r2SCAN meta-GGA predicts that the (116) surface plane of InPt7Ca2P3 [I-4m2, #119] (remark: on (116)) has a barrier to splitting gaseous O2 in r2SCAN of 0.00 eV.
r2SCAN meta-GGA predicts that the (114) surface plane of InAu3Pd4 [I4/mmm, #139] (remark: on (114), next to In and Pd) has a barrier to splitting gaseous O2 in r2SCAN of 0.46 eV, a barrier to splitting adsorbed O2 in r2SCAN of 0.942 eV and a transition-state energy for splitting O2 in r2SCAN of 0.46 eV.